{"compound": "NiFe", "system": "slab model of the (001) surface, about 9 Å thick ({110} on the underlying cubic axes)", "method": "r2SCAN", "magnetic moment per atom [Bohr magnetons per atom]": 1.86}
{"compound": "Mn2AlB2 MAB phase", "space_group": "Cmmm", "system": "(100) surface, 4.3 Å film", "method": "PBEsol", "magnetic moment per atom [Bohr magnetons per atom]": 0.79}
{"compound": "TiBiRu2O6", "space_group": "R3", "method": "r²SCAN+rVV10", "magnetic moment per atom [Bohr magnetons per atom]": 0.10}
{"compound": "RhCo2", "system": "(001) film, about 12 Å thick ({110} on the underlying cubic axes), with Fe for the outermost Co", "method": "WC", "magnetic moment per atom [Bohr magnetons per atom]": 1.57}
{"compound": "MnCrGe2", "space_group": "Fm-3m", "method": "LDA", "magnetic moment per atom [Bohr magnetons per atom]": 0.62}
{"compound": "NbCoNiSi2", "space_group": "I-4m2", "method": "PBE", "magnetic moment per atom [Bohr magnetons per atom]": 0.04}
{"compound": "MnZnCl4", "system": "2D sheet", "method": "PBEsol", "magnetic moment per atom [Bohr magnetons per atom]": 0.83}
{"compound": "β-cobalt", "system": "(111) surface plane, 16.0 Å film", "method": "PBEsol", "magnetic moment per atom [Bohr magnetons per atom]": 1.69}
{"compound": "NiAs-type chromium antimonide", "system": "(11-20) surface plane, 5.9 Å film", "method": "PBEsol", "magnetic moment per atom [Bohr magnetons per atom]": 1.49}
{"compound": "NiSnBr6", "space_group": "R3", "system": "2D sheet, 2 layers", "method": "rev-vdW-DF2", "magnetic moment per atom [Bohr magnetons per atom]": 0.25}
{"compound": "hcp nickel", "space_group": "P63/mmc", "system": "(0001) surface plane, 14.3 Å film", "method": "PBE", "remark": "doubtful", "magnetic moment per atom [Bohr magnetons per atom]": 0.61}
{"compound": "TiRuO4", "system": "slab model of the (010) surface, about 13 Å thick ({110} on the underlying tetragonal axes), with S for the outermost O", "method": "r2SCAN", "magnetic moment per atom [Bohr magnetons per atom]": 0.26}